Crystal	Symmetry	System	Method	Remark	Result
ZrKRbF₆	P312	-	TASK	doubtful	hole mass (harmonic mean over directions) 6.240 m_e
Al₂MgSe₂S₂	P2	-	r²SCAN	-	density 3.026 g/cm³; mean distance to the nearest neighbour 2.337 Å; lattice constant a 5.336 Å; lattice constant b 5.293 Å; lattice constant c 5.838 Å; β of the conventional cell 91.52 °
AuV	P4/mmm	-	RPA@r2SCAN	-	energy of formation 0.04 eV per atom
LiNi2Si	Fm-3m	-	r²SCAN	-	volume 10.3 Å³ per atom
IrNiCuAl3	P4mm	-	PBEsol+SOC	-	density of states within about 0.4 eV of the Fermi level 0.268 states/eV per atom
KLiPdCl6	P312	-1.6% biaxial strain in the (11-20) plane	mBEEF	-	energy relative to the unstrained cell 1.694 meV/atom; mean in-plane stress, positive in tension -0.486 GPa
CuIrHf	Cmcm	under biaxial strain of -1.5% in the (010) plane	r2SCAN+rVV10	-	computed band gap 0.00 eV
Sr2Au3Pb	R-3m	-	optB88-vdW	-	lowest optical phonon at the zone centre (negative if imaginary) 22.58 cm⁻¹